{"formula": "Al8SbAs7", "sg": "F-43m", "case": "Ag on Al's site, an ordered alloy, on the 16e site with 4 As neighbours at a mean 2.48 Å", "xc": "DD-RSH-CAM", "remark": "may be too deep; less sure for a partly filled d or f shell", "acceptor ionization energy (0/−) [eV]": 0.45, "(0/−) level's depth below the conduction band minimum [eV]": 1.33, "(−/2−) level relative to the valence band maximum [eV]": 0.98, "(−/2−) level's depth below the conduction band minimum [eV]": 0.80}
{"formula": "Si (elemental silicon)", "case": "Tc on a lattice site (Tc_Si), net spin 1 μB at charge 0 and 0 μB at charge -1", "experiment": "Si (Fd-3m): defect level below the conduction band = 0.07 eV (for Tc, acceptor)", "xc": "HISS", "remark": "this method missed its lab check", "acceptor ionization energy (0/−) [eV]": 0.78, "(0/−) level's depth below the conduction band minimum [eV]": 0.64}
{"formula": "α-Al2O3", "sg": "R-3c", "case": "Hf on Al's site next to interstitial H, net spin 0 μB at charge +2 and 1 μB at charge +1, in a metastable form at charge +1", "xc": "HISS", "remark": "one charge is never the lowest (negative U); the pair isn't bound at some charges; this method missed its lab check", "(2+/+) level relative to the valence band maximum [eV]": 7.30, "(2+/+) level's depth below the conduction band minimum [eV]": 2.15}
{"formula": "ordered Hf0.5Zr0.5O2", "sg": "Cmmm, no. 65", "case": "substitutional Rh impurity at the Zr site (Rh_Zr)", "xc": "G0W0 from r2SCAN + r2SCAN relaxation energies", "remark": "less sure for a partly filled d or f shell; the host's gap may be too narrow; not converged with the cell's size; not checked against measurements", "acceptor ionization energy (0/−) [eV]": 1.98, "(−/2−) level relative to the valence band maximum [eV]": 4.25}
{"formula": "F substituting for S in an isolated 2H-MoS2 monolayer biaxially stretched by 4%", "xc": "rev-vdW-DF2", "remark": "such values missed their lab check", "(+/0) level relative to the valence band maximum [eV]": 0.39, "donor ionization energy (+/0) [eV]": 0.51, "position of the +1/0 defect transition level relative to E_vac [eV]": -5.55}
{"formula": "GaAs (gallium(III) arsenide)", "case": "N interstitial (N_i), net spin 0 μB at charge +1 and 1 μB at charge 0, in a metastable form at charge +1", "xc": "HSE", "(+/0) level relative to the valence band maximum [eV]": 0.01, "donor ionization energy (+/0) [eV]": 1.34}
{"formula": "beta-trisilicon tetranitride", "case": "Hf-vacancy pair (Hf_Si–V_N), on the N site with 3 Si neighbours at a mean 1.73 Å, net spin 0 μB at charge +1 and 1 μB at charge 0", "xc": "HSE", "(+/0) level relative to the valence band maximum [eV]": 2.15, "donor ionization energy (+/0) [eV]": 3.62}
{"formula": "MgAl2O4 spinel", "sg": "Fd-3m", "case": "Nb on Al's site", "xc": "DD-RSH-CAM", "remark": "less sure for a partly filled d or f shell; the host's gap may be too wide", "(2+/+) level relative to the valence band maximum [eV]": 4.47, "(2+/+) level's depth below the conduction band minimum [eV]": 4.76, "(+/0) level relative to the valence band maximum [eV]": 5.81, "donor ionization energy (+/0) [eV]": 3.42, "acceptor ionization energy (0/−) [eV]": 7.13, "(0/−) level's depth below the conduction band minimum [eV]": 2.10}
{"formula": "CdTe (cadmium(II) telluride)", "case": "vacancy-H pair (V_Te–H_i), in its lowest form at each charge", "xc": "r²SCAN", "remark": "not checked against measurements", "(+/−) level relative to the valence band maximum [eV]": 1.10, "pressure dependence of the (+1/-1) level above EV, d(ET − EV)/dP [meV/GPa]": -127, "shift per unit pressure of the (+1/-1) trap depth measured from the conduction band edge, EC − ET [meV/GPa]": 207}
{"formula": "ordered In0.5Al0.5P", "sg": "P-4m2, no. 115", "case": "substitutional S impurity at the P site (S_P)", "xc": "DD-RSH-CAM", "remark": "this method missed its lab check", "(+/−) level relative to the valence band maximum [eV]": 2.23, "(+/−) level's depth below the conduction band minimum [eV]": 0.14}
{"formula": "monoclinic ZrO2", "sg": "P21/c", "case": "Cl on O's site next to Sc on Zr's site, in its lowest form at each charge", "xc": "HSE", "remark": "its two charges lie on unlike sites or axes; not checked against measurements", "(2+/0) level relative to the valence band maximum [eV]": 0.92, "pressure dependence of the (+2/0) level above EV, d(ET − EV)/dP [meV/GPa]": -3, "shift per unit pressure of the (+2/0) trap depth measured from the conduction band edge, EC − ET [meV/GPa]": -1}
{"formula": "ordered AlSb0.5As0.5", "sg": "P-4m2, no. 115", "case": "Mn interstitial (Mn_i), an ordered alloy", "xc": "r2SCAN+rVV10 with HSE06 band edges", "remark": "a lower state may be missing; spin-orbit coupling matters here, and is left out; less sure for a partly filled d or f shell", "(2+/+) level relative to the valence band maximum [eV]": 0.75, "(2+/+) level's depth below the conduction band minimum [eV]": 0.58}
{"formula": "AlN (aluminium nitride)", "case": "Ti-Y pair (Ti_Al–Y_Al), in its lowest form at each charge", "xc": "DD-r2SCAN", "remark": "not checked against measurements", "(+/0) level relative to the valence band maximum [eV]": 3.96, "pressure dependence of the (+1/0) level above EV, d(ET − EV)/dP [meV/GPa]": 12, "shift per unit pressure of the (+1/0) trap depth measured from the conduction band edge, EC − ET [meV/GPa]": 32}
{"formula": "monoclinic hafnium dioxide", "case": "Sr-Li pair (Sr_Hf–Li_i), net spin 0 μB at charge +1 and 1 μB at charge 0", "xc": "r²SCAN", "remark": "one charge is never the lowest (negative U); this method missed its lab check", "(+/0) level relative to the valence band maximum [eV]": 0.32, "donor ionization energy (+/0) [eV]": 4.26}
{"formula": "InP (indium(III) phosphide)", "case": "substitutional Ga impurity at the P site (Ga_P), in its lowest form at each charge", "xc": "r²SCAN", "remark": "the same atoms are lower as another defect; the spin is unsure", "(+/0) level relative to the valence band maximum [eV]": 0.27, "pressure dependence of the (+1/0) level above EV, d(ET − EV)/dP [meV/GPa]": -18, "shift per unit pressure of the (+1/0) trap depth measured from the conduction band edge, EC − ET [meV/GPa]": 103}
{"formula": "ordered Ga0.875Al0.125As", "sg": "F-43m, no. 216", "case": "substitutional Re impurity at the Ga site (Re_Ga), an ordered alloy, on the 4a site with 4 As neighbours at a mean 2.46 Å", "xc": "DD-RSH-CAM", "remark": "spin-orbit coupling matters here, and is left out; less sure for a partly filled d or f shell", "(+/0) level relative to the valence band maximum [eV]": 0.35, "donor ionization energy (+/0) [eV]": 1.36}
{"formula": "YAG (Y3Al5O12)", "sg": "Ia-3d", "case": "Ce on Al's site, on the 16a site with 6 O neighbours at a mean 1.92 Å", "xc": "r2SCAN with HSE06 band edges", "remark": "less sure for a partly filled d or f shell; the host's gap may be too narrow; not checked against measurements", "(+/0) level relative to the valence band maximum [eV]": 3.98, "donor ionization energy (+/0) [eV]": 2.27}
{"formula": "ordered GeSe0.75S0.25", "sg": "P-1, no. 2", "case": "substitutional Pt impurity at the Ge site (Pt_Ge), an ordered alloy, on the 2i site with 1 S + 2 Se neighbours at a mean 2.53 Å", "xc": "HSE", "remark": "spin-orbit coupling matters here, and is left out; less sure for a partly filled d or f shell; a charge may not be stable", "(+/0) level relative to the valence band maximum [eV]": 0.11, "donor ionization energy (+/0) [eV]": 1.36}
{"formula": "α-quartz silicon dioxide", "case": "C-Ge pair (C_Si–Ge_Si), net spin 1 μB at charge -1 and 0 μB at charge -2", "xc": "DD-r2SCAN", "remark": "one charge is never the lowest (negative U); the same atoms are lower as another defect", "(−/2−) level relative to the valence band maximum [eV]": 8.30, "(−/2−) level's depth below the conduction band minimum [eV]": 2.28}
{"formula": "interstitial Ir in amorphous SiOCN containing 11% H", "case": "mean over cells' lowest sites", "xc": "r2SCAN+rVV10 on r2SCAN geometries", "remark": "not checked against measurements; the glass is a bond-switching model", "(+/0) level relative to the valence band maximum [eV]": 1.29, "acceptor ionization energy (0/−) [eV]": 2.55}
{"formula": "cubic yttrium(III) oxide", "case": "Ca-H pair (Ca_Y–H_i), in its lowest form at each charge", "xc": "HSE", "remark": "its two charges lie on unlike sites or axes; not checked against measurements", "(+/0) level relative to the valence band maximum [eV]": 0.38, "pressure dependence of the (+1/0) level above EV, d(ET − EV)/dP [meV/GPa]": -11, "shift per unit pressure of the (+1/0) trap depth measured from the conduction band edge, EC − ET [meV/GPa]": 40}
{"formula": "hexagonal La2O3", "sg": "P-3m1", "case": "Cr on La's site, net spin 3 μB at charge 0 and 4 μB at charge -1", "xc": "HISS", "remark": "this method missed its lab check", "acceptor ionization energy (0/−) [eV]": 3.35, "(0/−) level's depth below the conduction band minimum [eV]": 2.54}
{"formula": "ordered In0.75Al0.25As", "sg": "P-43m, no. 215", "case": "Ar interstitial (Ar_i), an ordered alloy", "xc": "DD-RSH-CAM", "remark": "the carriers may be the host's own; a charge may not be stable; a lower state may be missing; spin-orbit coupling matters here, and is left out; this method missed its lab check", "(2+/0) level relative to the valence band maximum [eV]": 0.24, "(2+/0) level's depth below the conduction band minimum [eV]": 0.91}
{"formula": "B1 lead sulphide", "case": "substitutional C impurity at the S site (C_S)", "xc": "r2SCAN+rVV10 with HSE06 band edges", "remark": "spin-orbit coupling matters here, and is left out; a charge may not be stable; this method missed its lab check", "(2+/2−) level relative to the valence band maximum [eV]": 0.01, "(2+/2−) level's depth below the conduction band minimum [eV]": 0.79}